According to r2SCAN, a complex of a substitutional C impurity at the Al site and a substitutional Y impurity at the Al site in sapphire (aluminum(III) oxide) (in the q = -1 charge state) (remark: such values missed their lab check) has an O 1s initial-state CLS (binding-energy scale, perfect-crystal reference) of one atom at a distance of 4.3 Å from the defect centre of -0.94 eV.
According to r2SCAN, a complex of a substitutional Ca impurity at the Ga site and a substitutional Ti impurity at the Ga site in beta-gallium sesquioxide (defect charge 0, Ga site with CN = 6, host d(Ga–O) = 1.94–2.07 Å) (remark: such values missed their lab check) has an O 1s initial-state CLS (binding-energy scale, perfect-crystal reference) of one atom at a distance of 3.3 Å from the defect centre of 0.45 eV, an O 1s initial-state CLS (binding-energy scale, perfect-crystal reference) of one atom at a distance of 3.4 Å from the defect centre of 0.06 eV, an O 1s BE shift vs. the defect-free crystal in the initial-state approximation (single atom 3.6 Å from the defect centre, 3rd highest in value of 3 environments at this distance) of -0.82 eV, an initial-state O 1s core-level binding energy shift relative to the pristine crystal for an atom 3.6 Å from the defect center (2nd highest value among 3 inequivalent site types at that distance) of -0.52 eV and an initial-state ΔE_B(O 1s), defective minus perfect crystal, for a single atom 3.6 Å from the defect centre (highest signed value of 3 site types there) of 0.31 eV.
According to r2SCAN, Al on Hf's site next to La on Hf's site in HfZrO4 (Pc) (polar orthorhombic phase, Hf and Zr in alternate (001) planes, charge -2) (remark: such values missed their lab check) has an O 1s initial-state CLS (binding-energy scale, perfect-crystal reference) of one atom at a distance of 1.2 Å from the defect centre of -0.61 eV, an O 1s initial-state CLS (binding-energy scale, perfect-crystal reference) of one atom at a distance of 1.8 Å from the defect centre of -0.16 eV, an O 1s initial-state CLS (binding-energy scale, perfect-crystal reference) of one atom at a distance of 2.3 Å from the defect centre of -0.40 eV, an O 1s initial-state CLS (binding-energy scale, perfect-crystal reference) of one atom at a distance of 2.7 Å from the defect centre of -0.40 eV, an O 1s initial-state CLS (binding-energy scale, perfect-crystal reference) of one atom at a distance of 2.8 Å from the defect centre of -0.43 eV and an oxygen 1s initial-state core-level shift (CLS) in binding energy with respect to the pristine crystal, for the one atom with the lower value among 2 inequivalent types 2.9 Å from the center of the defect of -0.38 eV.
At the r2SCAN level, a complex of a substitutional Sn impurity at the Hf site and Cu in an interstitial position in monoclinic hafnium(IV) oxide (in the q = +3 charge state) (remark: such values missed their lab check) shows an O 1s initial-state CLS (binding-energy scale, perfect-crystal reference) of one atom at a distance of 4.1 Å from the defect centre of 0.26 eV.
According to r2SCAN, a complex of a substitutional Mg impurity at the Zr site and a substitutional Sc impurity at the Zr site in monoclinic zirconium(IV) oxide (P21/c, #14) (in the q = -1 charge state) (remark: such values missed their lab check) has an O 1s initial-state CLS (binding-energy scale, perfect-crystal reference) of one atom at a distance of 1.2 Å from the defect centre of -0.65 eV, an O 1s initial-state CLS (binding-energy scale, perfect-crystal reference) of one atom at a distance of 1.8 Å from the defect centre of 1.71 eV, an O 1s initial-state CLS (binding-energy scale, perfect-crystal reference) of one atom at a distance of 2.4 Å from the defect centre of -0.39 eV, an O 1s initial-state CLS (binding-energy scale, perfect-crystal reference) of one atom at a distance of 2.7 Å from the defect centre of -0.58 eV, an O 1s initial-state CLS (binding-energy scale, perfect-crystal reference) of one atom at a distance of 2.9 Å from the defect centre of -0.30 eV and an O 1s initial-state CLS (binding-energy scale, perfect-crystal reference) of one atom at a distance of 3.0 Å from the defect centre of -0.52 eV.
At the r2SCAN level, a complex of a substitutional Ga impurity at the Ge site and a substitutional Sb impurity at the Ge site in rutile germanium(IV) oxide (in the q = 0 charge state) (remark: such values missed their lab check) shows an initial-state O 1s core-level binding-energy shift relative to the perfect crystal, averaged over 2 atoms 1.3 Å from the defect center of -0.06 eV, an initial-state O 1s core-level binding-energy shift relative to the perfect crystal, averaged over 2 atoms 2.4 Å from the defect center of -0.44 eV, an initial-state O 1s core-level binding-energy shift relative to the perfect crystal, averaged over 2 atoms 2.5 Å from the defect center of 0.40 eV, an average initial-state O 1s core-level shift (CLS, binding-energy scale) from pristine bulk for 2 atoms in the shell 3.2 Å from the defect center, lower in value of the shell's 2 environments of -0.55 eV, an initial-state O 1s core-level binding energy shift relative to the pristine crystal, averaged over 2 atoms at 3.2 Å from the defect center (higher value of 2 inequivalent site types at that distance) of 0.42 eV and an initial-state O 1s core-level binding-energy shift relative to the perfect crystal, averaged over 2 atoms 3.7 Å from the defect center of 0.04 eV.